{"formula": "Zr₂PbGeS₆Se₂", "sg": "Cm", "case": "+1% (100) biaxial strain, out-of-plane dimension fixed", "xc": "r2SCAN+D3(BJ)", "mean NN distance [Å]": 2.392, "shortest Zr–X distance (X in the first shell) [Å]": 2.623, "d_max from Zr to its first coordination shell [Å]": 2.882}
{"formula": "Pb3GeSe4", "sg": "R-3m", "case": "on the lattice of Pb3SnSe4", "xc": "PBEsol", "mean NN distance [Å]": 3.008, "mean bond length between the Ge site and its 6 nearest neighbours [Å]": 2.892}
{"formula": "yttrium gold sulfide YAuS₂", "sg": "C2/m", "case": "same cell size and shape as YAuSe₂", "xc": "PBEsol", "mean NN distance [Å]": 2.490, "average distance from the S site to the atoms in its nearest-neighbour shell [Å]": 2.372}
{"formula": "HfZrZnAg intermetallic", "sg": "P4mm", "case": "same cell size and shape as HfZrAuAg", "xc": "r2SCAN", "mean NN distance [Å]": 2.885, "mean bond length between the Zn site and its 14 nearest neighbours [Å]": 3.093}
{"formula": "Na₂Al₂SSe₃", "sg": "C2", "case": "same cell size and shape as Ag₂Al₂SSe₃", "xc": "r2SCAN", "mean NN distance [Å]": 2.373, "mean bond length between the Na site and its 4 nearest neighbours [Å]": 2.691}
{"formula": "SnSi5", "sg": "I-4m2", "case": "+3.6% uniaxial strain along [110], other dimensions held", "xc": "r2SCAN", "mean NN distance [Å]": 2.438, "shortest Sn–X distance (X in the first shell) [Å]": 2.576, "d_max from Sn to its first coordination shell [Å]": 2.576}
{"formula": "Al₂In₂PAsSb₂", "sg": "Cm", "case": "uniaxially strained by -1.5% along [100], zero transverse strain", "xc": "HSE06", "mean NN distance [Å]": 2.528, "shortest In–X distance (X in the first shell) [Å]": 2.540, "d_max from In to its first coordination shell [Å]": 2.790}
{"formula": "silver indium sulfide AgInS₂", "sg": "P3m1", "case": "same cell size and shape as AgInSe₂", "xc": "r2SCAN", "mean NN distance [Å]": 2.517}
{"formula": "Y3Sc2GaN6", "sg": "C2/m", "case": "on the lattice of Y3Sc2InN6", "xc": "HSE06", "mean NN distance [Å]": 2.279, "mean bond length between the Ga site and its 6 nearest neighbours [Å]": 2.311}
{"formula": "LiLuNiSn intermetallic", "sg": "F4̄3m", "case": "+2% (001) biaxial strain, out-of-plane dimension fixed", "xc": "HSE06", "mean NN distance [Å]": 2.825, "shortest Sn–X distance (X in the first shell) [Å]": 2.825, "d_max from Sn to its first coordination shell [Å]": 2.825}
{"formula": "CsCl-type RhAl", "case": "+2% (111) biaxial strain, out-of-plane dimension fixed", "xc": "r2SCAN", "mean NN distance [Å]": 2.579, "shortest Al–X distance (X in the first shell) [Å]": 2.579, "d_max from Al to its first coordination shell [Å]": 2.625}
{"formula": "SrGa₂SiN₄", "sg": "I4̄2m", "case": "same cell size and shape as CaGa₂SiN₄", "xc": "r2SCAN", "mean NN distance [Å]": 1.873, "mean bond length between the Sr site and its 4 nearest neighbours [Å]": 2.383}